First-principles data

Formula	System	Theory	Remark	Result
amorphous In-Ga oxide (In:Ga = 2:1)	In atom (neighbours O at 2.17, 2.23, 2.23, 2.25 and 2.29 Å; H at 1.86 Å; nearest metal In at 3.19 Å; 1.86 Å from the defect) at an O vacancy holding two H (charge 0; as two H on metals; the missing O was bonded to 4 In; nearest metals In at 2.1 Å, In at 2.2 Å, In at 2.6 Å, In at 2.6 Å and In at 3.5 Å)	DFT (r2SCAN)	not checked against measurements; a learned potential made the glass; with the core hole its sign may differ	initial-state In 1s binding-energy shift (relative to its element's mean in the defect-free film) 0.40 eV; initial-state In 1s binding-energy shift (relative to the same atom without the defect) 0.33 eV
atomic Cl adsorbed on Ni/Si-terminated NiSi(111)	-	r²SCAN+rVV10//rev-vdW-DF2	the same calculation in rev-vdW-DF2 missed its lab check on binding energies	harmonic free energy of adsorption at 10 Pa (200 °C) -2.99 eV; harmonic free energy of adsorption at 10 Pa (300 °C) -2.79 eV; harmonic free energy of adsorption at 10 Pa (400 °C) -2.59 eV
clean Si(001)-2×1	reaction Si2Cl6(g) → SiCl3* + SiCl3* (dissociative adsorption; the two halves go to the two atoms of one dimer) at whichever two nearby dimer atoms give the lowest path (bare Si and bare Si), 2.36 nm² cell	r²SCAN+rVV10	-	zero-point correction to the reaction energy (from the separated reactants to the product) 0.04 eV
dissociation of [Rh(H₂O)₆]³⁺ into [Rh(OH)(H₂O)₅]²⁺ and H⁺ in water	-	ωB97M-V/SMD//B3LYP-D4 with 12 explicit outer waters plus a DLPNO-CCSD(T) correction found without them	the same calculation in ωB97M-V/SMD missed its lab check; the method's mean absolute error on like measurements is 1.9 log units	pKa at 25 °C -0.8